First-principles data

compound, symmetry, system, method, "figure of merit zT at 600 K and optimal hole doping, with κl scaled from its 300 K value"
orthorhombic RaTaNbSe4, #57, -, "derived from AMSET without the carriers' screening of phonons (r²SCAN's bands fitted to HSE06's, with spin-orbit coupling), and from the phonons' Boltzmann equation (r²SCAN)", 0.46
tetragonal CuGaSi2As4, #121, temperature: 300, "derived from AMSET without the carriers' screening of phonons (r²SCAN's bands fitted to HSE06's, with spin-orbit coupling), and from the phonons' Boltzmann equation (r²SCAN)", 0.22
monoclinic CuAuGa2Te4, #7, "temperature: 600, bands: hse06, carriers: holes, doping: 19", "derived from AMSET without the carriers' screening of phonons (r²SCAN's bands fitted to HSE06's, with spin-orbit coupling), and from the phonons' Boltzmann equation (r²SCAN)", 1.15
monoclinic CdZn2O3, #9, -, "derived from AMSET without the carriers' screening of phonons (r²SCAN's bands fitted to HSE06's, with spin-orbit coupling), and from the phonons' Boltzmann equation (r²SCAN)", 0.14
Th3P4-type Th3Sb4, -, temperature: 300, "derived from AMSET without the carriers' screening of phonons (r²SCAN's bands fitted to HSE06's, with spin-orbit coupling), and from the phonons' Boltzmann equation (r²SCAN)", 0.84
rhombohedral ordered Hg0.5Zn0.5Te, #160, temperature: 300, "derived from AMSET without the carriers' screening of phonons (r²SCAN's bands fitted to HSE06's, with spin-orbit coupling), and from the phonons' Boltzmann equation (r²SCAN)", 0.49
InGeTe3, P-31m, -, "derived from AMSET without the carriers' screening of phonons (r²SCAN's bands fitted to HSE06's, with spin-orbit coupling), and from the phonons' Boltzmann equation (r²SCAN+rVV10)", 0.52
tetragonal AuIn5Te8, #111, "temperature: 600, bands: hse06, carriers: holes, doping: 19", "derived from AMSET without the carriers' screening of phonons (r²SCAN's bands fitted to HSE06's, with spin-orbit coupling), and from the phonons' Boltzmann equation (r²SCAN+rVV10)", 0.69
CaSnN2, Fd-3m, temperature: 300, "derived from AMSET without the carriers' screening of phonons (r²SCAN's bands fitted to HSE06's, with spin-orbit coupling), and from the phonons' Boltzmann equation (r²SCAN)", 0.19
NaInSb2, P21, -, "derived from AMSET without the carriers' screening of phonons (r²SCAN's bands fitted to HSE06's, with spin-orbit coupling), and from the phonons' Boltzmann equation (r²SCAN+rVV10)", 1.14
tetragonal Na2MgSi, #129, -, "derived from AMSET without the carriers' screening of phonons (r²SCAN's bands fitted to HSE06's, with spin-orbit coupling), and from the phonons' Boltzmann equation (r²SCAN+rVV10)", 0.8
tetragonal HgIn2Se4, #111, "temperature: 600, bands: hse06, carriers: holes, doping: 19", "derived from AMSET without the carriers' screening of phonons (r²SCAN's bands fitted to HSE06's, with spin-orbit coupling), and from the phonons' Boltzmann equation (r²SCAN+rVV10)", 0.5
orthorhombic CuSbTeSe, #62, temperature: 300, "derived from AMSET without the carriers' screening of phonons (r²SCAN's bands fitted to HSE06's, with spin-orbit coupling), and from the phonons' Boltzmann equation (r²SCAN+rVV10)", 0.64
orthorhombic ThSnNSeI, #59, temperature: 300, "derived from AMSET without the carriers' screening of phonons (r²SCAN's bands fitted to HSE06's, with spin-orbit coupling), and from the phonons' Boltzmann equation (r²SCAN+rVV10)", 0.32
rhombohedral HgIn2Te4, #146, temperature: 300, "derived from AMSET without the carriers' screening of phonons (r²SCAN's bands fitted to HSE06's, with spin-orbit coupling), and from the phonons' Boltzmann equation (r²SCAN+rVV10)", 0.66
rhombohedral CdAlSbSe, #160, temperature: 300, "derived from AMSET without the carriers' screening of phonons (r²SCAN's bands fitted to HSE06's, with spin-orbit coupling), and from the phonons' Boltzmann equation (r²SCAN+rVV10)", 0.12
monoclinic MgTe9, #5, temperature: 300, "derived from AMSET without the carriers' screening of phonons (r²SCAN's bands fitted to HSE06's, with spin-orbit coupling), and from the phonons' Boltzmann equation (r²SCAN+rVV10)", 0.62
orthorhombic CuAsTeSe, #62, temperature: 300, "derived from AMSET without the carriers' screening of phonons (r²SCAN's bands fitted to HSE06's, with spin-orbit coupling), and from the phonons' Boltzmann equation (r²SCAN+rVV10)", 1.01
tetragonal Cd5OS4, #119, -, "derived from AMSET without the carriers' screening of phonons (r²SCAN's bands fitted to HSE06's, with spin-orbit coupling), and from the phonons' Boltzmann equation (r²SCAN)", 0.17
monoclinic CuAgAsP3, #14, temperature: 300, "derived from AMSET without the carriers' screening of phonons (r²SCAN's bands fitted to HSE06's, with spin-orbit coupling), and from the phonons' Boltzmann equation (r²SCAN+rVV10)", 2.18
hexagonal Cs2LiBi, #194, temperature: 300, "derived from AMSET without the carriers' screening of phonons (r²SCAN's bands fitted to HSE06's, with spin-orbit coupling), and from the phonons' Boltzmann equation (r²SCAN+rVV10)", 0.49
rhombohedral Ba3BiN, #166, "temperature: 600, bands: hse06, carriers: holes, doping: 19", "derived from AMSET without the carriers' screening of phonons (r²SCAN's bands fitted to HSE06's, with spin-orbit coupling), and from the phonons' Boltzmann equation (r²SCAN+rVV10)", 0.5
monoclinic Cd2Ni3O8, #12, temperature: 300, "derived from AMSET without the carriers' screening of phonons (r²SCAN's bands fitted to HSE06's, with spin-orbit coupling), and from the phonons' Boltzmann equation (r²SCAN+U+rVV10)", 0.060